DFT results

* net reaction Mo(CH2CHCHCH2)3(gas) + 3 CH3OH(gas) → Mo(solid) + 6 C2H4(gas) + 3 HCHO(gas): RPBE//rev-vdW-DF2 (remark: this method missed its lab check, putting depositions too far uphill) reaction energy without zero-point or thermal corrections 1.91 eV, free energy change of the reaction at 200 °C, 1 bar of each gas -2.67 eV, free energy change of the reaction at 300 °C, 1 bar of each gas -3.51 eV, free energy change of the reaction at 400 °C, 1 bar of each gas -4.34 eV
* 4H-silicon carbide, substitutional Cl on the C site, 4H polytype, charge 0, spin 1/2, on the hexagonal site of C, about Cs symmetry, nucleus: Si with 4 C at 1.89 to 1.90 Å and 1 Si at 2.64 Å, 2.64 Å from the atom with the most spin: HSE (remark: the isotropic part lacks core polarization) smallest-magnitude principal value of the ²⁹Si hyperfine tensor -23.9 MHz, intermediate-magnitude principal value of the ²⁹Si hyperfine tensor -24.1 MHz, largest-magnitude principal component of A(²⁹Si) -27.3 MHz